{"formula": "MeOH adsorbed on Si(111), with one Cl on each top Si atom", "case": "coverage 0.87 per nm², intact", "xc": "r²SCAN+rVV10", "shortest nonbonded distance from adsorbate H to surface Cl [Å]": 2.69, "largest change in O-H bond length on adsorption [Å]": 0.002, "largest change in C-H bond length on adsorption [Å]": 0.001, "largest change in C-O bond length on adsorption [Å]": -0.001}